First-principles data

* amorphous Ga2O3, O atom (neighbours Ga at 1.86 Å (which has 4 O), Ga at 1.87 Å (4 O), Ga at 1.92 Å (4 O); 2.07 Å from the defect) at an O vacancy (charge +2; the missing O was bonded to 3 Ga; nearest metals Ga at 2.1 Å, Ga at 2.2 Å, Ga at 3.0 Å, Ga at 3.1 Å and Ga at 3.3 Å), 1 eV broadening, energy scale calibrated to ZnO's measured peak: r2SCAN with a full core hole (remark: not checked against measurements; a learned potential made the glass) O K-edge absorption intensity at the top of peak 1 of 2 (as a cross section) 1.48 Mb, O K-edge absorption cross section at the 2nd of 2 peaks 1.01 Mb
* amorphous gallium zinc oxide with an atomic Ga:Zn ratio of 1:1, O atom (neighbours Ga at 1.83 Å (which has 4 O), Ga at 1.90 Å (4 O), Zn at 1.98 Å (4 O); 3.75 Å from the defect) at an O vacancy (charge 0; the missing O was bonded to 2 Ga and 2 Zn; nearest metals Ga at 1.2 Å, Ga at 1.6 Å, Zn at 2.4 Å, Zn at 2.4 Å and Zn at 3.4 Å), 1 eV broadening, energy scale calibrated to ZnO's measured peak: LAK with a full core hole on r2SCAN geometries (remark: not checked against measurements; a learned potential made the glass) O K-edge absorption intensity at the top of peak 1 of 3 (as a cross section) 0.94 Mb, O K-edge absorption cross section at the 2nd of 3 peaks 1.05 Mb, O K-edge XAS peak height (absolute cross section, 3rd of 3 peaks) 0.41 Mb
* amorphous In-Ga-Zn oxide (In:Ga:Zn = 2:1:3), O atom (neighbours Zn at 1.90 Å (which has 4 O), Zn at 1.98 Å (4 O), Zn at 2.00 Å (4 O), Ga at 2.11 Å (5 O)), defect-free, quenched sample 3, 1 eV broadening, energy scale calibrated to ZnO's measured peak: r2SCAN with half a core hole (remark: not checked against measurements; a learned potential made the glass) O K-edge absorption intensity at the top of peak 1 of 4 (as a cross section) 0.96 Mb, O K-edge absorption cross section at the 2nd of 4 peaks 1.03 Mb, O K-edge XAS peak height (absolute cross section, 3rd of 4 peaks) 0.84 Mb, O K-edge absorption cross section at the 4th of 4 peaks 0.58 Mb
* a-In–Ga–Zn–O with cation ratio In:Ga:Zn = 2:3:1, O atom (neighbours Ga at 1.83 Å (which has 4 O), Ga at 1.94 Å (5 O), Zn at 2.25 Å (5 O), In at 2.38 Å (6 O); 2.39 Å from the defect) at an O vacancy (charge +2; the missing O was bonded to 2 Ga and 1 Zn; nearest metals Zn at 1.6 Å, Ga at 2.4 Å, Ga at 2.7 Å, Zn at 3.5 Å and Ga at 3.5 Å), 1 eV broadening, energy scale calibrated to ZnO's measured peak: r2SCAN with a full core hole (remark: not checked against measurements; a learned potential made the glass) O K-edge absorption intensity at the top of peak 1 of 3 (as a cross section) 1.12 Mb, O K-edge absorption cross section at the 2nd of 3 peaks 0.85 Mb, O K-edge XAS peak height (absolute cross section, 3rd of 3 peaks) 0.40 Mb
* amorphous In2O3, O atom (neighbours In at 2.13 Å (which has 5 O), In at 2.13 Å (5 O), In at 2.26 Å (6 O), In at 2.27 Å (6 O)), defect-free, quenched sample 5, 1 eV broadening, energy scale calibrated to ZnO's measured peak: r2SCAN with a full core hole (remark: not checked against measurements; a learned potential made the glass) O K-edge absorption intensity at the top of peak 1 of 3 (as a cross section) 1.31 Mb, O K-edge absorption cross section at the 2nd of 3 peaks 0.69 Mb, O K-edge XAS peak height (absolute cross section, 3rd of 3 peaks) 0.73 Mb
* amorphous In-Ga-Zn oxide (In:Ga:Zn = 1:1:4), O atom (neighbours Ga at 1.87 Å (which has 4 O), Zn at 1.94 Å (4 O), In at 2.13 Å (5 O); 2.86 Å from the defect) at an O vacancy (charge +2; the missing O was bonded to 1 In and 2 Zn; nearest metals Zn at 1.9 Å, Zn at 2.2 Å, Zn at 2.6 Å, In at 3.0 Å and In at 3.4 Å), 1 eV broadening, energy scale calibrated to ZnO's measured peak: r2SCAN with a full core hole (remark: not checked against measurements; a learned potential made the glass) O K-edge absorption intensity at the top of peak 1 of 3 (as a cross section) 1.00 Mb, O K-edge absorption cross section at the 2nd of 3 peaks 0.80 Mb, O K-edge XAS peak height (absolute cross section, 3rd of 3 peaks) 0.47 Mb
* a-In–Ga–Zn–O with cation ratio In:Ga:Zn = 3:1:1, O atom (neighbours Ga at 1.89 Å (which has 4 O), In at 2.17 Å (6 O), In at 2.20 Å (6 O), In at 2.29 Å (5 O)), defect-free, quenched sample 6, 1 eV broadening, energy scale calibrated to ZnO's measured peak: LAK with a full core hole on r2SCAN geometries (remark: not checked against measurements; a learned potential made the glass) O K-edge absorption intensity at the top of peak 1 of 3 (as a cross section) 0.81 Mb, O K-edge absorption cross section at the 2nd of 3 peaks 0.95 Mb, O K-edge XAS peak height (absolute cross section, 3rd of 3 peaks) 0.47 Mb
* a-In–Ga–Zn–O with cation ratio In:Ga:Zn = 1:4:1, O atom (neighbours Ga at 1.85 Å (which has 5 O), Ga at 1.86 Å (4 O), Zn at 2.05 Å (5 O), Ga at 2.07 Å (6 O)), defect-free, quenched sample 7, 1 eV broadening, energy scale calibrated to ZnO's measured peak: r2SCAN with half a core hole (remark: not checked against measurements; a learned potential made the glass) O K-edge absorption intensity at the top of peak 1 of 5 (as a cross section) 1.29 Mb, O K-edge absorption cross section at the 2nd of 5 peaks 1.18 Mb, O K-edge XAS peak height (absolute cross section, 3rd of 5 peaks) 0.73 Mb, O K-edge absorption cross section at the 4th of 5 peaks 0.76 Mb, O K-edge absorption cross section at the 5th of 5 peaks 0.61 Mb
* a-InGaZnO4 (cooling rate 270 K/ps), O atom (neighbours Ga at 1.84 Å (which has 4 O), Zn at 1.97 Å (4 O), In at 2.08 Å (6 O)), defect-free, quenched sample 6, 1 eV broadening, energy scale calibrated to ZnO's measured peak: LAK with a full core hole on r2SCAN geometries (remark: not checked against measurements; a learned potential made the glass) O K-edge absorption intensity at the top of peak 1 of 3 (as a cross section) 1.05 Mb, O K-edge absorption cross section at the 2nd of 3 peaks 0.65 Mb, O K-edge XAS peak height (absolute cross section, 3rd of 3 peaks) 0.60 Mb
* amorphous In-Ga-Zn oxide (In:Ga:Zn = 5:1:6), O atom (neighbours Zn at 2.00 Å (which has 4 O), Zn at 2.02 Å (4 O), In at 2.20 Å (6 O), In at 2.50 Å (5 O)), defect-free, quenched sample 6, 1 eV broadening, energy scale calibrated to ZnO's measured peak: LAK with a full core hole on r2SCAN geometries (remark: not checked against measurements; a learned potential made the glass) O K-edge absorption intensity at the top of peak 1 of 2 (as a cross section) 1.07 Mb, O K-edge absorption cross section at the 2nd of 2 peaks 0.43 Mb
* amorphous indium gallium oxide with an atomic In:Ga ratio of 1:5, O atom (neighbours Ga at 1.80 Å (which has 4 O), Ga at 1.90 Å (5 O), In at 2.18 Å (6 O)), defect-free, quenched sample 4, 1 eV broadening, energy scale calibrated to ZnO's measured peak: r2SCAN with half a core hole (remark: not checked against measurements; a learned potential made the glass) O K-edge absorption intensity at the top of peak 1 of 2 (as a cross section) 1.57 Mb, O K-edge absorption cross section at the 2nd of 2 peaks 0.68 Mb
* a-In–Ga–Zn–O with cation ratio In:Ga:Zn = 3:2:1, O atom (neighbours Ga at 1.96 Å (which has 5 O), Zn at 1.97 Å (4 O), Zn at 2.04 Å (5 O), In at 2.32 Å (6 O)), defect-free, quenched sample 3, 1 eV broadening, energy scale calibrated to ZnO's measured peak: LAK with a full core hole on r2SCAN geometries (remark: not checked against measurements; a learned potential made the glass) O K-edge absorption intensity at the top of peak 1 of 3 (as a cross section) 0.85 Mb, O K-edge absorption cross section at the 2nd of 3 peaks 0.92 Mb, O K-edge XAS peak height (absolute cross section, 3rd of 3 peaks) 0.39 Mb
* a-In–Ga–Zn–O with cation ratio In:Ga:Zn = 4:2:3, O atom (of a hydroxyl; neighbours In at 2.17 Å (which has 5 O), In at 2.32 Å (6 O), In at 2.34 Å (6 O); H at 0.974 Å; 0.97 Å from the defect) at interstitial H (charge +1; as a hydroxyl; nearest metals Zn at 2.4 Å, In at 2.4 Å, In at 2.7 Å, In at 2.8 Å and In at 3.0 Å), 1 eV broadening, energy scale calibrated to ZnO's measured peak: r2SCAN with half a core hole (remark: not checked against measurements; a learned potential made the glass) O K-edge absorption intensity at the top of peak 1 of 4 (as a cross section) 0.75 Mb, O K-edge absorption cross section at the 2nd of 4 peaks 1.20 Mb, O K-edge XAS peak height (absolute cross section, 3rd of 4 peaks) 1.03 Mb, O K-edge absorption cross section at the 4th of 4 peaks 0.48 Mb
* amorphous In-Zn oxide (In:Zn = 1:2), O atom (neighbours Zn at 2.00 Å (which has 4 O), Zn at 2.07 Å (5 O), In at 2.11 Å (5 O), In at 2.17 Å (6 O)), defect-free, quenched sample 4, 1 eV broadening, energy scale calibrated to ZnO's measured peak: r2SCAN with a full core hole (remark: not checked against measurements; a learned potential made the glass) O K-edge absorption intensity at the top of peak 1 of 3 (as a cross section) 0.85 Mb, O K-edge absorption cross section at the 2nd of 3 peaks 0.81 Mb, O K-edge XAS peak height (absolute cross section, 3rd of 3 peaks) 0.84 Mb
* amorphous In-Ga oxide (In:Ga = 2:1), O atom (of a hydroxyl; neighbours In at 2.03 Å (which has 4 O), In at 2.17 Å (6 O); H at 0.969 Å; 0.97 Å from the defect) at interstitial H (charge +1; as a hydroxyl; nearest metals In at 2.4 Å, In at 2.4 Å, In at 3.0 Å, Ga at 3.1 Å and Ga at 3.1 Å), 1 eV broadening, energy scale calibrated to ZnO's measured peak: r2SCAN with half a core hole (remark: not checked against measurements; a learned potential made the glass) O K-edge absorption intensity at the top of peak 1 of 3 (as a cross section) 1.07 Mb, O K-edge absorption cross section at the 2nd of 3 peaks 1.10 Mb, O K-edge XAS peak height (absolute cross section, 3rd of 3 peaks) 0.64 Mb
* a-In–Ga–Zn–O with cation ratio In:Ga:Zn = 1:3:2, O atom (neighbours Ga at 1.82 Å (which has 4 O), Ga at 1.92 Å (4 O), Zn at 1.99 Å (4 O)), defect-free, quenched sample 5, 1 eV broadening, energy scale calibrated to ZnO's measured peak: r2SCAN with half a core hole (remark: not checked against measurements; a learned potential made the glass) O K-edge absorption intensity at the top of peak 1 of 3 (as a cross section) 0.95 Mb, O K-edge absorption cross section at the 2nd of 3 peaks 1.06 Mb, O K-edge XAS peak height (absolute cross section, 3rd of 3 peaks) 0.73 Mb